Calculated properties

Compound & System & Functional & Ground-state q_Bader(W) [e] & Bader charge of W with the core hole (hole charge included) [e] \\
\hline
clean W(110) & surface W atom (bonded to 10 W, and to C of the adsorbate; level with the adsorbate-free surface's top heavy atom) beside intact adsorbed HCOOH, at a coverage of 0.88/nm² & r²SCAN on r²SCAN+rVV10 geometries & 0.22 & -0.36 \\